DFT results

At the DFT-LDA level, InGa₂BAsP₃ (Cm, monoclinic) (remark: doubtful: it includes the strain energy of another functional's geometry) shows an InGa₂BAs₄–InGa₂BP₄ mixing energy (Cm endmembers as reference) of 32.17 meV/atom.